## hydroxylated m-HfO2(-111) slab with 2.3 singly coordinated and 2.3 bridge-bonded OH groups per nm² of surface, adsorbed product of the step O-Ta(NMe2)4* + H2O → O-Ta(NMe2)3(OH)* + HNMe2 (earlier: Ta(NMe2)5 binds at O-H and loses NMe2 as HNMe2), areal coverage of 0.76 per square nanometer
r2SCAN on r2SCAN+rVV10 geometries results
remark: the product may have lower forms
shift of the vacuum level by the adsorbate (relative to the adsorbate-free surface): -0.77 eV

## OH-terminated amorphous Ta2O5 (4.7 OH nm⁻²), reacted SiCl4 (split into Cl3Si (on O) and Cl (with no bond to the surface)), areal coverage of 0.79 per square nanometer
r2SCAN on r2SCAN+rVV10 geometries results
remark: one small patch, and a learned potential made the glass; the surface is metastable, as it has a lower form; other products may be lower
shift of the vacuum level by the adsorbate (relative to the adsorbate-free surface): 1.34 eV

## OH-terminated amorphous Al2O3 (7.2 OH nm⁻²), intact adsorbed HexSH, areal coverage of 0.45 per square nanometer
r2SCAN on r2SCAN+rVV10 geometries results
remark: one small patch, and a learned potential made the glass; the surface is metastable, as it has a lower form
shift of the vacuum level by the adsorbate (relative to the adsorbate-free surface): -0.32 eV

## GaN(10-10), with one F on each top Ga and one H on each top N, reacted Hf(NMe2)4 (turned into C8H25HfN4 (with H from the slab, on F)), areal coverage of 1.01 per square nanometer
r2SCAN on r2SCAN+rVV10 geometries results
remark: other products may be lower
shift of the vacuum level by the adsorbate (relative to the adsorbate-free surface): -1.46 eV

## hydroxylated monoclinic ZrO2 (-111) facet with 4.5 μ-OH groups per nm², intact adsorbed AlCl3, areal coverage of 0.75 per square nanometer
r2SCAN on r2SCAN+rVV10 geometries results
remark: a bond of the surface opens
shift of the vacuum level by the adsorbate (relative to the adsorbate-free surface): 1.13 eV

## Si0.5Ge0.5(100)-(2×1), with one Cl on each dimer atom, reacted F2 (split into 2 × F (on Si)), coverage 0.82 per nm²
r2SCAN on r2SCAN+rVV10 geometries results
remark: one random arrangement of the alloy; other products may be lower
shift of the vacuum level by the adsorbate (relative to the adsorbate-free surface): 0.07 eV

## ZnO(0001) (wurtzite, hydroxylated, 5.6 bridging OH/nm²), adsorbed product of the step O-InMe(dmp)* + H2O → O-In(OH)(dmp)* + CH4 (earlier: InMe2(dmp) binds at O-H and loses Me as CH4; dmp = 3-dimethylaminopropyl), areal coverage of 0.92 per square nanometer
r2SCAN on r2SCAN+rVV10 geometries results
remark: the slab has an unscreened polarization field; the product may have lower forms
shift of the vacuum level by the adsorbate (relative to the adsorbate-free surface): 0.71 eV

## p(2×2) asymmetric-dimer reconstruction of clean Ge(100), reacted SF4 (split into F2S (on Ge) and 2 × F (on Ge)), areal coverage of 0.78 per square nanometer
r2SCAN on r2SCAN+rVV10 geometries results
remark: other products may be lower
shift of the vacuum level by the adsorbate (relative to the adsorbate-free surface): 0.45 eV

## OH-terminated amorphous SiO2 (4.1 OH nm⁻²), adsorbed product of the step O-H* + O-GeI3* → (O)2GeI2* + HI (earlier: GeI4 binds at O-H and loses I as HI), areal coverage of 0.69 per square nanometer
r2SCAN on r2SCAN+rVV10 geometries results
remark: one small patch, and a learned potential made the glass; the surface is metastable, as it has a lower form; the product may have lower forms
shift of the vacuum level by the adsorbate (relative to the adsorbate-free surface): -0.20 eV

## clean Cu2O(111), reacted NF3 (split into NO (with O from the slab, with no bond to the surface) and 3 × F (on Cu)), areal coverage of 0.81 per square nanometer
r2SCAN on r2SCAN+rVV10 geometries results
remark: another termination may be more stable; the surface is metastable, as it has a lower form; includes a rearrangement of the slab; other products may be lower
shift of the vacuum level by the adsorbate (relative to the adsorbate-free surface): 0.22 eV

## unterminated 4H-SiC(11-20) surface, reacted HBr (split into Br (on Si) and H (on C)), areal coverage of 0.93 per square nanometer
r2SCAN on r2SCAN+rVV10 geometries results
remark: other products may be lower
shift of the vacuum level by the adsorbate (relative to the adsorbate-free surface): 0.13 eV

## hydroxylated bixbyite In2O3(111) surface with 3.4 bridging OH groups per nm², reacted SiMe3Cl (split into C3H9Si (on O) and Cl (on In)), areal coverage of 0.56 per square nanometer
r2SCAN on r2SCAN+rVV10 geometries results
remark: other products may be lower
shift of the vacuum level by the adsorbate (relative to the adsorbate-free surface): 0.50 eV